Compound; Space group; Method; net spin moment [μ_B/atom]
Na2TiSi2O7·2H2O; C2, No. 5; r2SCAN meta-GGA; 0.0